First-principles data

At the DFT-r2SCAN level, Be3ScN3 (space group P-31m, No. 162) shows a magnetization M of 0.0 μB per atom.